Computed values

With B3LYP-D4/C-PCM, we obtain for the first transition state in the aqueous cleavage of the W-N bond of WO2(OH)-NHWO2OH (a cluster model of the oxidised surface of a nitride of W) by HF2⁻ (3 further explicit waters, etchant at 1 mol/L, a path on which the metal first binds the new group; at this point: W-F forms and H transfer) a W-N distance (bond to the leaving group) of 2.224 Å, a magnitude of the imaginary frequency of 75 cm-1, a W-F distance (forming bond) of 2.973 Å and an angle between the forming bond and the bond to the leaving group of 73 degrees.